When a Zn atom (neighbours O at 1.94, 1.96 and 2.00 Å; H at 1.62 Å; nearest metal Zn at 3.11 Å; 1.62 Å from the defect) at interstitial H (charge -1; as H on metal; nearest metals Zn at 1.6 Å, Zn at 1.9 Å, In at 2.2 Å, Zn at 3.0 Å and Zn at 3.1 Å) in a-In-Zn-O (cation ratio In:Zn = 1:3) is calculated with r2SCAN meta-GGA (remark: such values missed their lab check; a learned potential made the glass; usually not the lowest form at this charge), the nuclear quadrupole coupling constant C_Q of ⁶⁷Zn is -7.0 MHz and the ηQ is 0.87. We ran LAK on r2SCAN geometries on a Zn atom (bonded to 4 O; 3.83 Å from the defect) at interstitial H (charge -1; as H on metal; nearest metals Zn at 1.6 Å, Zn at 1.7 Å, Zn at 2.9 Å, Zn at 3.2 Å and Zn at 3.2 Å) in a-In-Zn-O (cation ratio In:Zn = 1:5) (remark: such values missed their lab check; a learned potential made the glass; usually not the lowest form at this charge; includes a lasting rearrangement of the glass) and found that its nuclear quadrupole coupling constant C_Q of ⁶⁷Zn is 20.2 MHz.